DFT results

Calculations on the band of the O-H stretch of OH bonded to Si (2 modes per cell) at the reacting site after the step Ga-O-H* + HfCl4 → Ga-O-HfCl3* + HCl (earlier: GaMe3 binds at O-H and loses Me as CH4, then H2O replaces the grafted group's Me with OH, releasing CH4 (twice)) on (101)-oriented alpha-cristobalite SiO2 with 4.9 Q3 Si-OH surface sites per nm² (1.6 nm² per periodic cell) with DFT (PBEsol) (remark: not checked against measurements; another conformer than in r2SCAN+rVV10; the product may have lower forms) yield an IR intensity per cell with the field normal to the surface of 9.4 km/mol.